DFT results

Within GAM, orthorhombic Hf4GaAlN2 (space group Amm2, no. 38) is found to have a density of electronic states g(E) within roughly 0.4 eV on either side of the Fermi level of 0.320 states/eV per atom. Within PBEsol+D3, monoclinic Zn2In2PNO2 (space group Pm, no. 6) is found to have a density of electronic states g(E) within roughly 0.4 eV on either side of the Fermi level of 0.075 states/eV per atom. Within HSE12, Si on the C site (next to 3 Ta and 3 Zr) in trigonal Zr2TaC2N (space group P3m1, no. 156) (1 in 8) is found to have a density of electronic states g(E) within roughly 0.4 eV on either side of the Fermi level of 0.158 states/eV per atom. The neutral Pt vacancy (next to 7 Ag and 5 Pt) in monoclinic Pt5Ag6 (space group Cm, no. 8) (33-atom cell) was studied in DFT-r2SCAN, where its density of electronic states g(E) within roughly 0.4 eV on either side of the Fermi level equals 0.523 states/eV per atom. Within DFT-r2SCAN, Ta on the Zr site (site 3 of 3) in rhombohedral ordered Hf0.375Zr0.625N (space group R-3m, no. 166) (1 in 10) is found to have a density of electronic states g(E) within roughly 0.4 eV on either side of the Fermi level of 0.302 states/eV per atom. orthorhombic Ti3Pd5 (space group Ibam, no. 72) was studied in vdW-DF3-opt1, where its density of electronic states g(E) within roughly 0.4 eV on either side of the Fermi level equals 0.803 states/eV per atom. Pb on the Pt site in rhombohedral Pt2Te3 (space group R-3c, no. 167) (1 in 12) was studied in SOGGA11, where its density of electronic states g(E) within roughly 0.4 eV on either side of the Fermi level equals 0.512 states/eV per atom. The neutral La self-interstitial in tetragonal La2TiIr4Ge3 (space group P-4m2, no. 115) (30-atom cell) was studied in DFT-HSE06 (remark: doubtful: the average over energy may be far from the value at the Fermi level itself, and can even change the other way), where its density of electronic states g(E) within roughly 0.4 eV on either side of the Fermi level equals 0.406 states/eV per atom. Ca substituting for Er in ErPd2Si2 (space group I4/mmm) (1 in 5) was studied in BEEF-vdW, where its density of electronic states g(E) within roughly 0.4 eV on either side of the Fermi level equals 1.083 states/eV per atom, its spin polarization ratio near the Fermi energy equals -52.79 %, its M_tot per cell equals 10.18 μB and its highest spin moment of any atom equals 2.517 μB. The neutral Co vacancy in tetragonal Fe6CoSi (space group P4/mmm, no. 123) (32-atom cell) was studied in DFT-r2SCAN, where its density of electronic states g(E) within roughly 0.4 eV on either side of the Fermi level equals 0.536 states/eV per atom, its spin polarization ratio near the Fermi energy equals -35.49 %, its M_tot per cell equals 66.26 μB and its highest spin moment of any atom equals 2.766 μB. Neutral Rh on the Si site in cubic IrRhCuSi (space group F-43m, no. 216) (32-atom cell) was studied in r²SCAN+SOC, where its density of electronic states g(E) within roughly 0.4 eV on either side of the Fermi level equals 0.568 states/eV per atom. monoclinic ordered VSe0.75S1.25 (space group Cm, no. 8) was studied in rVV10, where its density of electronic states g(E) within roughly 0.4 eV on either side of the Fermi level equals 0.646 states/eV per atom, its spin polarization ratio near the Fermi energy equals 14.44 %, its highest spin moment of any atom equals 0.792 μB and its E_mix (ref. VSe2 and VS2, both P-3m1) equals -2.470 meV atom⁻¹. A neutral S vacancy in Ti4GaC2S (space group P-6m2) (32-atom cell) was studied in DFT-r2SCAN, where its density of electronic states g(E) within roughly 0.4 eV on either side of the Fermi level equals 0.363 states/eV per atom. Within DFT-HSE06, Cu substituting for Rh in MoIr2Rh (space group Cmcm) (1 in 8) is found to have a density of electronic states g(E) within roughly 0.4 eV on either side of the Fermi level of 0.510 states/eV per atom. P on the C site (next to 3 Ta and 3 Ti) in trigonal TaTi2C3 (space group P-3m1, no. 164) (1 in 12) was studied in DFT-r2SCAN, where its density of electronic states g(E) within roughly 0.4 eV on either side of the Fermi level equals 0.247 states/eV per atom. Within DFT (LDA), monoclinic Ba6In2O (space group P21/c, no. 14) is found to have a density of electronic states g(E) within roughly 0.4 eV on either side of the Fermi level of 0.924 states/eV per atom. Within rVV10, In3Se4 (space group R-3m) is found to have a density of electronic states g(E) within roughly 0.4 eV on either side of the Fermi level of 0.209 states/eV per atom. Within DFT-r2SCAN, orthorhombic HfTa3C4 (space group Cmmm, no. 65) is found to have a density of electronic states g(E) within roughly 0.4 eV on either side of the Fermi level of 0.281 states/eV per atom. Within DFT-HSE06, In on the Ge site (site 10 of 12) in monoclinic ordered Sn0.25Ge0.75 (space group Cm, no. 8) (1 in 36) is found to have a density of electronic states g(E) within roughly 0.4 eV on either side of the Fermi level of 0.091 states/eV per atom. Nb2Cr3C2 (space group C2/m) was studied in DFT-HSE06, where its density of electronic states g(E) within roughly 0.4 eV on either side of the Fermi level equals 0.376 states/eV per atom. rhombohedral HfZr7V6Fe6W4 (space group R3m, no. 160) was studied in DFT-PBEsol, where its density of electronic states g(E) within roughly 0.4 eV on either side of the Fermi level equals 1.181 states/eV per atom, its spin polarization ratio near the Fermi energy equals -7.31 %, its highest spin moment of any atom equals 0.953 μB and its E_mix (ref. Zr4V3Fe3W2 and Hf4V3Fe3W2, both R-3m) equals 0.689 meV atom⁻¹. Within BEEF-vdW, monoclinic VIrRhCo (space group P2/m, no. 10) is found to have a density of electronic states g(E) within roughly 0.4 eV on either side of the Fermi level of 0.881 states/eV per atom. Within MS-PBEl, a neutral Ir interstitial in Y4Ir7Ge6 (space group Im-3m) (34-atom cell) is found to have a density of electronic states g(E) within roughly 0.4 eV on either side of the Fermi level of 0.372 states/eV per atom. P on the O site (next to 5 Hf and 1 Zr) in triclinic Hf3ZrO (space group P1, no. 1) (1 in 6) was studied in DFT-r2SCAN, where its density of electronic states g(E) within roughly 0.4 eV on either side of the Fermi level equals 0.601 states/eV per atom. Within DFT-PBEsol, a neutral In-on-Al antisite in ZrZnInAl (space group Pmmm) (32-atom cell) is found to have a density of electronic states g(E) within roughly 0.4 eV on either side of the Fermi level of 0.275 states/eV per atom. Na on the Sr site (8-fold site) in tetragonal Sr3Mg4La (space group P4/mmm, no. 123) (1 in 12) was studied in DFT-r2SCAN, where its density of electronic states g(E) within roughly 0.4 eV on either side of the Fermi level equals 0.899 states/eV per atom. Within HISS, Ba substituting for Sr (site 1 of 2) in Sr2Cu (space group Pnma) (1 in 16) is found to have a density of electronic states g(E) within roughly 0.4 eV on either side of the Fermi level of 0.706 states/eV per atom. Within OFR2, W on the Nb site in tetragonal Zr2NbSi2 (space group P4/mbm, no. 127) (1 in 6) is found to have a density of electronic states g(E) within roughly 0.4 eV on either side of the Fermi level of 0.453 states/eV per atom. Within DFT-HSE06, cubic BaIrP (space group P213, no. 198) is found to have a density of electronic states g(E) within roughly 0.4 eV on either side of the Fermi level of 0.246 states/eV per atom. Within DFT-r2SCAN, a neutral O interstitial in HfTiGe (space group P4/nmm) (24-atom cell) is found to have a density of electronic states g(E) within roughly 0.4 eV on either side of the Fermi level of 0.624 states/eV per atom. Neutral Mo on the Ti site in tetragonal TiTa3Mo4 (space group P4/mmm, no. 123) (32-atom cell) was studied in r²SCAN+SOC, where its density of electronic states g(E) within roughly 0.4 eV on either side of the Fermi level equals 0.884 states/eV per atom. Within DFT-HSE06, tetragonal TiNb2Pt (space group P42/mmc, no. 131) is found to have a density of electronic states g(E) within roughly 0.4 eV on either side of the Fermi level of 0.553 states/eV per atom.